Computed values

[r²SCAN] wurtzite CdSe (P63mc) with Br on 2.78% of the Se sites (4.9×10²⁰ cm⁻³), periodic array of neutral dopants, at the undoped r2SCAN+rVV10 lattice, no spin-orbit coupling (remark: the same calculation in HSE06 missed its lab check): computed bandgap shift upon doping, measured between the host-like band edges = -0.018 eV
[LAK on r2SCAN geometries] P6₃mc phase of GaN with 1.39% of its nitrogen atoms replaced by tin (6.1×10²⁰ cm⁻³), periodic charge-neutral doping, pristine r2SCAN lattice constants, SOC not included (remark: not checked against measurements): computed bandgap shift upon doping, measured between the host-like band edges = 0.092 eV
[r²SCAN] S-substituted BP (F-43m, P-site dopant fraction 3.12%, dopant concentration 1.3×10²¹ cm⁻³), periodic charge-neutral doping, pristine r2SCAN lattice constants, SOC not included (remark: the same calculation in HSE06 missed its lab check): computed bandgap shift upon doping, measured between the host-like band edges = -0.008 eV
[LAK on r2SCAN geometries] Fd-3m diamond doped to a level of 2.8×10²¹/cm³ by replacing 1.56% of its C with As, periodic charge-neutral doping, pristine r2SCAN lattice constants, SOC not included (remark: the same calculation in HSE06 missed its lab check): computed bandgap shift upon doping, measured between the host-like band edges = -0.223 eV